DFT (r2SCAN) run on the Hf vacancy on Hf/Si-terminated FeB-type HfSi(001), ideal cut, lowest-energy termination (remark: this method missed its lab check on pure metals' adatoms; a lower path may exist; uses lower magnetic states in which it wasn't relaxed; this ideal face wouldn't be stable in equilibrium) finished: E_m (⊥ [010]) = 3.64 eV, sum of formation and migration energies for diffusion across [010], stoichiometric composition at 300 °C = 4.35 eV
DFT (r2SCAN) run on wurtzite GaN in P63mc, Ti migration by the interstitial mechanism, path: the lowest for long-range travel within one plane, charge +2 (remark: a change of spin could lower the barrier; not checked against measurements) finished: migration energy = 1.97 eV, volume of migration, defined as +∂E_m/∂p = 6.7 Å^3